RPBE//rev-vdW-DF2 run on BOC(CF₃)(CHC(CF₃)(O)) on Ir(211) (remark: the same calculation in rev-vdW-DF2 missed its lab check) finished: formation energy with gas-phase BH₃, H₂O, CH₄, HF and H₂ molecules as reference = 8.80 eV
RPBE at r2SCAN's lattice run on monoclinic zirconium dioxide, F–H defect pair (Fᵢ–Hᵢ), charge 0, C1 symmetry, local vibrational mode: the highest of 2, mainly a stretch of O-H (remark: the structure may be metastable in r2SCAN) finished: vibrational frequency in the harmonic approximation = 3529 cm-1
LAK on r2SCAN geometries run on amorphous oxide of In and Ga in the atomic ratio 3:1, Ga atom (neighbours O at 1.85, 1.86 and 1.92 Å; nearest metal In at 3.16 Å; 1.8 Å from the defect) with the most spin in its sphere at an O vacancy (charge +1; the missing O was bonded to 2 In and 1 Ga; nearest metals Ga at 1.8 Å, In at 2.5 Å, In at 2.6 Å, Ga at 2.9 Å and In at 3.6 Å) (remark: a learned potential made the glass; it may ionize in a larger cell; this form is never the stable one in HSE06) finished: l = 0 component of the spin population in the atom's PAW augmentation sphere = 0.119 electrons, on-site p spin magnetisation within the PAW radius = 0.106 electrons, d-orbital spin population in the atom's PAW sphere = 0.000 electrons
RPBE//rev-vdW-DF2 run on CH₃F adsorbate on Mo₃Si(110), Si-terminated (remark: the same calculation in rev-vdW-DF2 missed its lab check) finished: adsorption energy ΔE_ads (exothermic negative) = 0.13 eV, formation energy taking CH₄(g), HF(g) and H₂(g) as reference states = 1.34 eV
HISS run on β-Si3N4 [P63/m], B on Si's site, net spin 1 μB at charge 0 and 0 μB at charge -1 finished: offset ΔQ of the potential energy curve minima for charge states 0 and -1 = 1.32 amu^½ Å, max. atomic displacement, 0/-1 = 0.18 Å
B3LYP-D4/C-PCM run on aqueous-phase scission of the gallium–nitrogen bond in Ga(OH)₂(H₂O)-NHGa(OH)₂(H₂O) (a molecular model for GaN) by H₃PO₄, explicit solvation by 3 further H2O, 1 mol dm⁻³ etchant, mechanism in which the metal first coordinates the new ligand (remark: this method missed its lab check; the metal has fewer neighbors than in many solids, so may react far more easily than its film; the metal may hold too few waters; ωB97M-V's barriers on metals are below measured ones; forms with a further bridge, which can be much lower, were left out) finished: free-energy increase ΔG at 25 °C between the two states identified by ωB97M-V as setting the barrier = 70.1 kJ mol⁻¹
ωB97M-V//ωB97X-D3(BJ) run on dissociation of GaCl(NH₂)⁻ into Ga(NH₂) and Cl⁻ in the gas phase (remark: not checked against measurements) finished: energy change on dissociation at 0 K = 1.13 eV
r²SCAN run on wurtzite GaN [P63mc], Cr on Ga's site, net spin 3 μB at charge 0 and 4 μB at charge -1 (remark: one charge would lose its carrier to a band; such values missed their lab check) finished: E(q = 0, Req of q = -1) − E(q = 0, Req of q = 0) = 0.60 eV, dimensionless Huang–Rhys coupling constant S for the defect relaxing in charge state 0 from its charge -1 geometry = 10, ħΩ (charge 0, 0/-1 configuration coordinate) = 52 meV, E(q = -1, Req of q = 0) − E(q = -1, Req of q = -1) = 0.49 eV, dimensionless Huang–Rhys coupling constant S for the defect relaxing in charge state -1 from its charge 0 geometry = 9.0, ħΩ (charge -1, 0/-1 configuration coordinate) = 47 meV
RPBE//rev-vdW-DF2 run on loss of one H atom from adsorbed CHCCHCO to the Ru(101̄1) surface, leaving CCCHCO* and H* (remark: not checked against measurements) finished: ΔE_rxn (species adsorbed separately) = 0.13 eV
PBE0-D3(BJ) run on gaseous AlEt3(PH3) finished: d_Al-C (central atom-ligand bond) = 1.983 Å, d_Al-P (central atom-ligand bond) = 2.585 Å, central Al atomic charge from intrinsic atomic orbitals = 0.91 e, QTAIM charge on the central Al = 2.29 e
r²SCAN run on YAG (YAG) [Ia3̄d], Er incorporated on the Y sublattice (Er(Y)) finished: Q_Bader(Er), q = 0 = 2.22 e
HSE run on wurtzite GaN co-doped with Mg (12.5% of cation sites) and Ge (12.5% of cation sites), no applied stress, one SQS realization with cell contents Ga₃₆Mg₆Ge₆N₄₈ (remark: not checked against measurements) finished: static dielectric constant perpendicular to c at fixed strain = 9.38, static dielectric constant along c at fixed strain = 10.39
r2SCAN+rVV10 run on unsupported 8-cation-layer (111) slab cleaved from ferroelectric o-HfO₂ (Pca21), P ∥ c, F⁻(ads) on the P+ face and substitutional F_O on the P− face, 1 of each per 45 Å² cell (remark: not checked against measurements) finished: ratio of mid-film to bulk polar displacement along the bulk polar direction = 102 %, abs. IP polar displacement, cations vs. anions, film center = 0.233 Å, polar cation shift u⊥ w.r.t. anions (film center, toward the + face) = 0.180 Å
PBEsol + transition-state theory with r2SCAN vibrations run on rhodium silicide [Pnma], Si–vacancy pair on the Rh sublattice (remark: the same calculation in r2SCAN missed its lab check on diffusion in compounds; a lower path may exist) finished: log₁₀ of the defect's own diffusivity parallel to b (cm²/s, not multiplied by defect concentration) at 300 °C = -24.3
optB88-vdW//rev-vdW-DF2 run on surface step CH₃N(CH₂)CH₂* + O* → CH₃N(CH)CH₂* + OH* on the (110) face of molybdenum (remark: not checked against measurements) finished: ΔE_rxn (species adsorbed separately) = 0.75 eV
r2SCAN+rVV10 run on 1L MoS₂, oxygen-for-sulfur substitution, 0.7 atoms/nm², 1.40 nm² slab cell finished: q_Mo from Bader analysis before modification, averaged over surface Mo that will bond to 1 added O = 1.33 e, average Bader charge on surface Mo atoms with 1 added O, after surface modification = 1.46 e, starting mean length of the surviving Mo–S back bonds at surface Mo to which 1 added O will be bonded = 2.404 Å, mean interatomic distance along intact Mo–S back bonds in the modified surface, for surface Mo binding 1 added O = 2.403 Å
rev-vdW-DF2//r2SCAN+rVV10 run on amorphous Al₂O₃ with 7.2 OH/nm², reaction C2H3O2* + H2 → AcOH + H* at a full inhibitor layer of acetic acid (bound by AcOH + OH* → C2H3O2* + H2O; 5.4 per nm²), in-plane cell area 1.11 nm² (remark: r2SCAN+rVV10 missed its lab check on layers' densities and losses; one patch of a glass that a learned potential made; the reference surface relaxed to a lower form; the slab has a lower form) finished: barrier height measured from the adsorbed state = 1.35 eV, ETS relative to the separated reactants = 1.26 eV, adsorbed-product state energy with respect to the isolated reactants = 1.21 eV, ΔE_rxn (separated reactants → separated products) = 1.73 eV, energy required to desorb the gaseous product = 0.52 eV
r2SCAN+rVV10 run on vacancy-compensated P42/nmc HfO₂ with 6.25 cation% La and 1.56% of the O sites empty (dopants filling adjacent cation layers in sequence, layer normal along c of the polar phase), unstrained Hf₃₀La₂O₆₃ supercell (remark: the tetragonal cell is distorted, and is tetragonal only on average) finished: volume per cation site = 33.56 Å³
r²SCAN run on two H sitting in one O vacancy of amorphous In-Ga oxide having In:Ga = 1:2, averaged across sites, EF at the CBM, relative to half the O₂ and half the H₂ energies (remark: a learned potential made the glass; not checked against measurements) finished: defect formation energy, q = +2 = 2.87 eV, defect formation energy, q = 0 = 4.05 eV
GGA-PBEsol run on bcc Mo(110) / 7.5 N atoms per nm² / CsCl-type NiAl(110) junction, from bottom to top, interface supercell of 9:6 surface cells, strain no more than 2.5%, close-packed rows 16° off those of the crystal before (remark: the same calculation in r2SCAN missed its lab check; an idealized interface; the parted faces rebuild; a lower structure may exist) finished: work of separation at the weakest cut = 2.64 J m-2
transition-state theory on r2SCAN+rVV10 run on one He atom on free-standing graphene with a six-atom hole (one ring) whose 6 rim atoms are replaced by O (remark: not checked against measurements; rough, by a factor of ten or more; no tunnelling) finished: log10 of the permeation rate per pore in s⁻¹ from the gas at 1 bar and 25 °C = 7.6, log10 of the pre-exponential factor in s⁻¹ for permeation per pore from the gas at 1 bar and 25 °C = 7.7, log10 of the permeation rate per pore in s⁻¹ from the gas at 1 bar and 400 °C = 7.8, log10 of the pre-exponential factor in s⁻¹ for permeation per pore from the gas at 1 bar and 400 °C = 7.9
r2SCAN-D4//ωB97X-D3(BJ) run on electron-attachment-induced fragmentation of vapor-phase TiCl₂Br into TiClBr⁻ and neutral Cl (remark: not checked against measurements; a ground state's spin is unsure) finished: thermochemical threshold at 0 K = 3.22 eV
LAK on r2SCAN geometries run on amorphous In-Ga-Zn oxide (In:Ga:Zn = 2:1:1), O atom (bonded to 4 In; 3.96 Å from the defect) at interstitial H (charge +1; as a hydroxyl; nearest metals Zn at 2.5 Å, In at 2.5 Å, In at 2.6 Å, Ga at 2.7 Å and In at 3.1 Å) (remark: such values missed their lab check; a learned potential made the glass) finished: ¹⁷O QCC (C_Q) = -1.60 MHz
transition-state theory on rev-vdW-DF2//r2SCAN+rVV10 run on Cl-capped silicon (100)-(2×1) surface, one Cl on each atom of the dimers, reaction HfCl4 → HfCl3* + Cl* (opening one of the surface's Si-Si bonds), supercell area 1.18 nm², p_gas = 10 Pa (remark: this method missed its lab check on sticking probabilities; a higher saddle may lie on the way; a lower path may exist; the product can fall back, so it assumes a further step that takes 1 s; the saddle covers only part of the step; with estimated vibrations) finished: log10 of the site-normalised net rate (s⁻¹) at 150 °C, parallel reactions not considered = -34.9, log10 of the site-normalised net rate (s⁻¹) at 250 °C, parallel reactions not considered = -30.6, log10 of the site-normalised net rate (s⁻¹) at 350 °C, parallel reactions not considered = -27.6, log10 of the site-normalised net rate (s⁻¹) at 450 °C, parallel reactions not considered = -25.5